Calculated properties

trigonal Nb2 Pb1 S4 Sn1 (P3m1) by r2SCAN → net magnetization 0.00 μB/atom